DFT results

1. CoIn8 (P-62m, #189), (0001) slab: r²SCAN surface energy 0.46 J/m²
2. B2Fe2Ta (Pmc2_1, #26), (001) slab: r²SCAN surface energy 2.96 J/m²
3. HfZr3Mo8O32 (C2), (100) surface: r²SCAN surface energy 0.58 J/m²
4. SmRh (Pm-3m), (221) surface: r²SCAN surface energy 1.28 J/m²
5. Ca2P2Zn (Cmc2_1, #36), (001) slab: r²SCAN (remark: may be polar) surface energy 0.95 J/m²
6. Nb2Mn3Al (P63/mmc), (11-20) surface: r²SCAN surface energy 2.27 J/m²
7. BaCaSb3 (Pnna), (101) surface: r2SCAN+rVV10 surface energy 0.52 J/m²
8. BaLaO (P4/nmm), (001) surface: r²SCAN surface energy 0.39 J/m²
9. epsilon1-copper germanide (Pmmn, #59), (100) slab: r²SCAN surface energy 1.08 J/m²
10. ThRh3As2 (C2/m), (001) surface: r²SCAN surface energy 1.48 J/m²
11. molybdenum(V) oxide (I-4, #82), (101) slab: r²SCAN surface energy 0.79 J/m²
12. YCu6Al6 (Immm), (001) surface: r²SCAN surface energy 1.59 J/m²
13. cesium tetraperoxotantalate (I-42m, #121), (310) slab: r²SCAN surface energy 0.32 J/m²
14. Pt3CuAs8 (R-3), (2-1-13) surface: r2SCAN+rVV10 surface energy 1.45 J/m²
15. Cu5K2Te5 (Cmcm, #63), (011) slab: r²SCAN surface energy 0.25 J/m²
16. Se4Ti3 (P6_3/m, #176), (21-31) slab: r²SCAN surface energy 0.66 J/m²